First-principles data

InGaZnO<sub>4</sub> in a low-density amorphous state at 4.75 g/cm³, Zn atom (bonded to 3 O; to 4 O without the defect; 2.56 Å from the defect) at an O vacancy holding one H (charge +1; as H on metal; the missing O was bonded to 1 Ga and 3 Zn; nearest metals Ga at 1.7 Å, Zn at 2.0 Å, Zn at 2.3 Å, Zn at 2.6 Å and Ga at 3.8 Å); HSE06 on r2SCAN geometries (remark: such values missed their lab check; a learned potential made the glass); ⁶⁷Zn NQCC (C_Q) 58.8 MHz
amorphous SiO<sub>2</sub> with 4.1 OH/nm², reaction [C4H12NSi]* + Ru(acac)2(CO)2 → [C4H12NSi]Ru(acac)2(CO)* + CO (Ru(acac)2(CO)2 = bis(acetylacetonato)dicarbonylruthenium) at a full inhibitor layer of bis(dimethylamino)dimethylsilane (bound by SiMe2(NMe2)2 + H* → SiC4H12N* + C2H7N; 2.1 per nm²), in-plane cell area 1.45 nm²; r2SCAN+rVV10 (remark: not checked against measurements; one patch of a glass that a learned potential made; the slab has a lower form); apparent barrier (transition state vs. separated reactants) 1.47 eV; energy barrier with respect to the adsorbed state 2.27 eV; reaction energy to the adsorbed products, relative to the separated reactants 0.21 eV; energy of the separated products relative to the separated reactants 0.41 eV
diamond cubic Si, complex of a Zn substitutional and Cu in an interstitial position, charge +1, spin 1, about C3v symmetry, nucleus: Cu with 1 Zn at 2.34 Å and 6 Si at 2.55 to 2.58 Å, part of the defect, 2.58 Å from the atom with the most spin; PBEsol on HSE06 geometries (remark: the ground state is unsure; probably depends on the cell's size); site spin magnetisation (Voronoi-cell integration) 0.078 electrons
cyclo-CCCHCH(O)CHCH adsorption structure on Ru(10-15); r2SCAN+rVV10//rev-vdW-DF2 (remark: the same calculation in rev-vdW-DF2 missed its lab check); formation energy referenced to gas-phase H<sub>2</sub>O, CH<sub>4</sub> and H<sub>2</sub> 6.26 eV
bare W(110), reaction [C5H7O2]* + Mo(CO)6 → [C5H7O2]Mo(CO)5* + CO at a full inhibitor layer of acetylacetone (enol) (bound by Hacac → C5H7O2* + ½ H2; 2.7 per nm²), 1.48 nm² cell; r2SCAN+rVV10; QTAIM charge of the reacting O atom at the transition state -1.21 e; QTAIM charge of the reacting Mo atom at the transition state 1.48 e; QTAIM charge of the reacting C atom at the transition state 1.14 e
monoclinic HfO<sub>2</sub>, Ni-for-Hf substitution, charge 0, spin 1, about C1 symmetry, nucleus: O with 3 Hf at 2.04 to 2.18 Å, 4.02 Å from the atom with the most spin; DFT-HSE06 (remark: the ground state is unsure); p-orbital spin population in the atom's PAW sphere 0.039 electrons
hydroxylated α-Al2O3(0001), with 15.3 bridging OH per nm², after replacing 5.1 OH per nm² by Cl, reaction OH(surface) + HCl(g) → Cl(surface) + H2O(g), 1.37 nm² cell; (RPA+rSE)@PBEsol//r2SCAN+rVV10 (remark: not checked against measurements; a rebuilt layer, which a real surface needn't reach); cumulative average reaction energy up to this coverage, starting from zero 0.42 eV
the gas-phase abstraction Ni(dmap)2 + H → Ni(CH3N(CH3)CHCH(CH3)O)(dmap) + H2, dmap: 1-dimethylamino-2-propoxide; r2SCAN-D4//ωB97X-D3(BJ) (ωB97X-V for some structures) (remark: the same calculation in ωB97M-V missed its lab check on transition metals' reaction enthalpies; spin-contaminated); 298 K reaction enthalpy -86.7 kJ mol⁻¹